Mg2Ga2Se5 in P-3m1 | r2SCAN+rVV10 shifted to the HSE06 gap | ordinary index n<sub>o</sub> at 589 nm (E ⊥ c): 2.63 | refractive index along the c axis at 589 nm: 2.91
orthorhombic SrAg<sub>3</sub>In in Imma, orthorhombic | DFT-r2SCAN | formation energy: -0.21 eV atom⁻¹
tetragonal Ba<sub>2</sub>NiPdN in P4/mmm, tetragonal | DFT-r2SCAN | compression modulus: 65 GPa
Y4Sb2AsS in P2/m | r2SCAN+rVV10 | imaginary part of the interband dielectric function at 3 eV: 10 | imaginary part of the interband dielectric function at 5 eV: 8.6
tetragonal Ta<sub>2</sub>Fe<sub>5</sub>GaB<sub>2</sub> in P4/mbm, tetragonal | DFT-r2SCAN | computed band gap in the presence of spin-orbit coupling: 0.00 eV
monoclinic MnGaF<sub>5</sub> in C2/c, monoclinic | r2SCAN+U | formation energy: -2.92 eV atom⁻¹
Sr4SnO6 in R-3c | DFT-r2SCAN | m<sub>n</sub>* parallel to the (001) plane: 0.38 mₑ | electron effective mass along c: 0.37 mₑ
monoclinic Sr<sub>3</sub>Ge<sub>4</sub>Si<sub>2</sub> in C2/m, monoclinic | DFT-r2SCAN | maximum ρλ over the transport axes: 38.1 ×10⁻¹⁶ Ω m²